Simulation summary

Formula & Symmetry & System & Theory & Remark & E_surf [J/m^2] \\
\hline
LaBiOSe2 & P4/nmm & (100) surface, 8.2 Å film & PBEsol & - & 0.54 \\
TaScGe4(110) slab & F222 & 6.7 Å thick film & PBE & - & 1.22 \\
Cu2Ni(001) slab & Immm & 11.2 Å thick film & PBE & doubtful: it includes the strain energy of another functional's geometry & 1.61 \\
Na2TaNbO6 & R-3 & (11-20) surface, 8.2 Å film & PET-OMat-S (machine-learned potential) & - & 0.98 \\